Computed values

## NiPt in R-3m
DFT-PBE results
cell parameter a: 2.714 Å
unit-cell parameter c: 12.76 Å
mass density: 15.54 g/cm³
average nearest-neighbor distance: 2.641 Å
shortest bond length from Ni to its first coordination sphere: 2.641 Å
longest Ni bond length in the first coordination shell: 2.714 Å

## Fe4Co2PtNi in C2/m, +2% biaxial strain in the (001) plane
DFT-PBE results
volume per atom: 12.4 Å3/atom

## Ge2Sb2Se5 in Cm
PET-OMat-S (machine-learned potential) results
volume per atom: 27.2 Å3/atom

## antifluorite Na2S in Fm-3m, +0.8% biaxial strain in the (001) plane
HSE06@PBE results
computed band gap E_g: 3.33 eV

## ZrTiGe4O12 in C2
MACE-MPA-0 (machine-learned potential) results
polycrystalline shear modulus in the Voigt-Reuss-Hill approximation: 41.33 GPa
Hill-averaged Young's modulus: 105.6 GPa
Voigt-Reuss-Hill Poisson ratio ν_VRH: 0.277
longitudinal sound velocity v_l (polycrystalline): 5.741 km/s
shear sound speed (polycrystalline): 3.187 km/s
Debye temperature from elastic constants: 437.5 K

## EuGeSi3O9 in P-6c2
PBE+U results
largest local spin magnetic moment μ_spin: 6.740 μ_B

## TiV2NbO8 in C2/m
DFT-PBEsol results
remark: doubtful: it includes the strain energy of another functional's geometry
ΔH_f: -2.75 eV atom⁻¹

## SbTeI in P2_1/c
GLLB-SC results
computed band gap E_g: 1.66 eV
measured: SbTeI (phase not stated): optical gap 1.25 eV (along c, light polarised E parallel to c)

## trirutile Ta2VO6, spins alternating (001) planes
DFT-PBEsol results
computed band gap E_g: 0.00 eV

## HfWO4 in Pc, at 4 GPa
DFT-PBEsol results
electronic DOS in a window of about ±0.4 eV centered on the Fermi energy: 0.324 states/eV per atom

## MoS2, nanosheet
RPBE results
electron affinity: 4.34 eV

## NbP in I4_1md, -3% biaxial strain in the (001) plane, other dimensions held
MACE-MPA-0 (machine-learned potential) results
strain energy per atom: 54.09 meV/atom
average in-plane stress (tensile positive): -21.14 GPa